Calculations on GaAlN2 in P3m1 with PET-OMAD-S (machine-learned potential) yield a cell volume per atom of 10.9 Å^3/atom.